Computed values

Bi2Sb2Se3Te3 (space group #8) was studied in PET-OMat-S+D3(BJ) (machine-learned potential), where its volume equals 30 Å^3/atom.

Within PBEsol, Br substituting for O (site 2 of 3) in Pb2ZrTiO6 (space group I4mm) (1 in 18) (remark: doubtful: the result may have an error that comes from the set-up or the analysis) is found to have an average distance from the impurity site to the 2 nearest atoms of 2.844 Å.

MnS2(001) (space group #205) (5.5 Å film) was studied in PBE, where its magnetic moment per atom equals 1.0 μB/atom.

A neutral Pb vacancy (site 1 of 3) in Pb3GeSi3C5 (space group P3m1) (36-atom cell, from the pure elements) was studied in r2SCAN (remark: doubtful: it includes the strain energy of another functional's geometry), where its formation energy E_f equals 4.2 eV.